{"compound": "ZrFe4Si2 (001) surface", "space_group": "P4_2/mnm, tetragonal", "system": "slab thickness = 7.3 Å", "method": "r²SCAN", "work function [eV]": 4.5}
{"compound": "MoCr4", "space_group": "I4/m", "system": "(100) surface, 6.5 Å film", "method": "LDA", "work function [eV]": 4.7}
{"compound": "ScPdNiGa", "space_group": "F-43m", "system": "(110) surface, 6.5 Å film", "method": "r²SCAN", "work function [eV]": 4.1}
{"compound": "Ni2Si (100) surface", "space_group": "P4/nmm, tetragonal", "system": "slab thickness = 15.3 Å", "expt.": "Ni2Si (Pnma): work function 4.94 eV", "method": "MS1", "work function [eV]": 4.7}
{"compound": "Ta2NbMo2S10", "space_group": "Cm", "system": "sheet, 2 layers", "method": "rVV10", "work function [eV]": 6.0}
{"compound": "BaMgCuAs2 (100) surface", "space_group": "I-4m2, tetragonal", "system": "slab thickness = 8.4 Å", "method": "WC", "work function [eV]": 3.0}
{"compound": "Mg2La3In4 (010) surface", "space_group": "C2/m, monoclinic", "system": "slab thickness = 7.4 Å", "method": "PBEsol", "work function [eV]": 3.7}
{"compound": "NbPt6Ni2", "system": "(100) film, ~11 Å thick, indexed on the ordered crystal's axes", "method": "HSE06", "work function [eV]": 5.1}
{"compound": "WPd4 (10-11) surface", "space_group": "R-3m, rhombohedral", "system": "slab thickness = 7.1 Å", "method": "WC", "work function [eV]": 4.8}
{"compound": "Sr2RhGa", "space_group": "R3m", "system": "(11-20) surface, 6.4 Å film", "method": "PBEsol", "work function [eV]": 3.0}
{"compound": "As3Se4", "system": "Sb-for-As substitution (site 1 of 2) in a sheet, 1 of 12 replaced", "method": "PBEsol", "work function [eV]": 4.5}
{"compound": "Sr3ZnIn", "space_group": "Cmcm", "system": "(010) surface, 10.8 Å film", "method": "PBEsol", "work function [eV]": 2.6}
{"compound": "RhPdNiAl (110) surface", "space_group": "F-43m, cubic", "system": "slab thickness = 6.3 Å", "method": "PBEsol", "work function [eV]": 4.9}
{"compound": "YScIr (001) surface", "space_group": "Pnma, orthorhombic", "system": "slab thickness = 8.6 Å", "method": "r²SCAN", "work function [eV]": 3.0}
{"compound": "Co5Pt2 (001) surface", "space_group": "C2/m, monoclinic", "system": "slab thickness = 17.1 Å", "method": "HSEsol", "work function [eV]": 4.5}
{"compound": "Pt3Ni5 (11-20) surface", "space_group": "R3m, rhombohedral", "system": "slab thickness = 5.3 Å", "method": "PBEsol", "work function [eV]": 5.0}
{"compound": "KSrBi (10-10) surface", "space_group": "P6_3/mmc, hexagonal", "system": "slab thickness = 5.1 Å", "method": "PBEsol", "work function [eV]": 3.2}
{"compound": "ZrCoPt2 (100) surface", "space_group": "I4/mmm, tetragonal", "system": "slab thickness = 3.9 Å", "method": "r²SCAN+rVV10", "work function [eV]": 4.5}
{"compound": "MgAgCuIn (110) surface", "space_group": "F-43m, cubic", "system": "slab thickness = 4.6 Å", "method": "PBEsol", "work function [eV]": 4.1}
{"compound": "Hf4TiN5 (110) surface", "space_group": "I4/m, tetragonal", "system": "slab thickness = 5.0 Å", "method": "r²SCAN", "work function [eV]": 2.8}
{"compound": "Ni2Zn2Ge (10-10) surface", "space_group": "P-3m1, trigonal", "system": "slab thickness = 10.2 Å", "method": "LDA", "work function [eV]": 4.6}
{"compound": "Ti3InS6", "space_group": "R-3", "system": "(11-20) surface, 11.6 Å film", "method": "TM", "work function [eV]": 5.1}
{"compound": "Sr2Cu2Zn (100) surface", "space_group": "Immm, orthorhombic", "system": "slab thickness = 4.2 Å", "method": "r²SCAN", "remark": "doubtful", "work function [eV]": 2.5}
{"compound": "K2AlF6 (11-20) surface", "space_group": "P-3m1, trigonal", "system": "slab thickness = 11.2 Å", "method": "HISS", "work function [eV]": 10.0}
{"compound": "TaVMo", "system": "(100) film, roughly 8 angstroms thick, using the ordered phase's crystallographic axes, outermost vanadium atoms replaced by chromium", "method": "PBEsol", "work function [eV]": 3.8}
{"compound": "HfTi2Se (110) surface", "space_group": "Cmcm, orthorhombic", "system": "slab thickness = 9.9 Å", "method": "MS-PBEl", "work function [eV]": 3.2}
{"compound": "TiRh2Al (100) surface", "space_group": "I4/mmm, tetragonal", "system": "slab thickness = 4.1 Å", "method": "HSE06", "work function [eV]": 4.4}
{"compound": "YIrZn (100) surface", "space_group": "Cmcm, orthorhombic", "system": "slab thickness = 4.1 Å", "method": "r²SCAN", "remark": "doubtful", "work function [eV]": 3.2}
{"compound": "CrCo4 (001) surface", "space_group": "I4/m, tetragonal", "system": "slab thickness = 3.4 Å", "method": "PBEsol", "remark": "doubtful: the cells may be in different spin or electronic states, so their differences needn't come from the stated change", "work function [eV]": 4.8}
{"compound": "Nb4V2C3 (10-10) surface", "space_group": "P31m, trigonal", "system": "slab thickness = 18.2 Å", "method": "HSE06", "work function [eV]": 3.3}
{"compound": "CaCuBi", "system": "(110) film, thickness ≈ 9 Å, Ba substituted for the outermost Ca", "method": "PBEsol+D3(BJ)", "work function [eV]": 2.2}
{"compound": "Sc3NiAl3Si2", "system": "(10-10) film, ~11 Å thick, indexed on the ordered crystal's axes", "method": "mBEEF", "work function [eV]": 3.6}